Simulation summary

r2SCAN run on Cd2AsP3 (space group C2), In substituting for Cd, 1 in 8 finished: substitution energy = 0.59 eV